Calculated properties

Crystal & Space group & Theory & Remark & Lowest optical-branch frequency at the BZ center (negative for an imaginary mode) [cm^-1] \\
\hline
In$_3$SbS$_6$ & P2$_1$/m, #11 & DFT-PBEsol & - & 17.53 \\
Cs$_2$CuAuCl$_6$ & I4/mmm, #139 & DFT-PBEsol & - & 44.04 \\
LaYGeSe & R3m, #160 & PET-MAD-S 1.6 (machine-learned potential) & - & 100.6 \\
Ti$_6$Ni$_7$ & R$\bar{3}$m, #166 & DFT-PBEsol & - & 90.54 \\
NbMnAs & P$\bar{6}$2m, #189 & PET-OMat-S (machine-learned potential) & not the ground state & 92.27 \\
Ti$_4$SiBi$_2$ & I4/mcm, #140 & DFT-PBEsol & - & 69.50 \\
Au$_5$Ag$_6$Zn & Immm, #71 & DFT-PBEsol & - & 51.28 \\
CdZn4Se2Te3 & R3m & PET-OMat-S (machine-learned potential) & - & 19.30 \\
Sc$_2$ZrCoCu$_2$Al$_3$ & Amm2, #38 & DFT-PBEsol & - & 129.2 \\
SrZnGa2Sn & Imm2 & PET-OMat-S (machine-learned potential) & - & 36.50 \\
Pt5Cu2Ga & Pbam & DFT-PBEsol & - & 42.71 \\
ZrIn2Al & I4/mmm & DFT-PBEsol & - & 94.86 \\
Fe2PtNi4 & Cm & DFT-PBEsol & - & 103.6 \\
MgCuAs & P3m1 & DFT-PBEsol & - & 61.07 \\
Ru$_2$Ni$_2$Cu$_3$ & R3m, #160 & PET-OMat-S (machine-learned potential) & - & 51.26 \\
Cs$_2$Zn$_2$STe$_2$ & C2/m, #12 & DFT-PBEsol & - & 29.58 \\